According to DFT-r2SCAN, Sr4SbCl5 (Immm) has a mean atomic volume of 32.7 Å^3/atom.